First-principles data

compound	symmetry	theory	result
K2Zn3O4	C2/c	DFT (r2SCAN)	elastic constant (C44) 36.4 GPa; elastic constant (C55) 23.7 GPa; elastic constant (C66) 31.3 GPa; elastic constant (C15) -2.2 GPa; elastic constant (C25) -2.6 GPa; elastic constant (C35) -2.5 GPa
Mg3Zn4	P6_3/m	DFT (r2SCAN)	elastic constant (C11) 71.0 GPa; elastic constant (C12) 51.4 GPa; elastic constant (C13) 45.8 GPa; elastic constant (C33) 100 GPa; elastic constant (C44) 22.4 GPa
C11H11NO3	P-1	r2SCAN+rVV10	elastic constant (C24) -3.8 GPa; elastic constant (C25) -0.7 GPa; elastic constant (C26) 4.0 GPa; elastic constant (C34) -6.1 GPa; elastic constant (C35) 1.8 GPa; elastic constant (C36) -3.0 GPa
Na2SrMgBi2	Pmc2_1	r2SCAN+rVV10	elastic constant (C11) 57.8 GPa; elastic constant (C12) 19.0 GPa; elastic constant (C13) 16.4 GPa; elastic constant (C22) 47.2 GPa; elastic constant (C23) 15.0 GPa; elastic constant (C33) 54.2 GPa